compound	method	d(Ir-H) for the reacting bond of reactant 1 [Å]	MBO of the reacting Ir–H bond in reactant 1	Hirshfeld charge q_Ir in reactant 1 [e]
abstraction reaction IrH(PF3)4 + Cl → Ir(PF3)4 + HCl in the gas phase	ωB97X-D3(BJ)	1.63	0.72	-0.23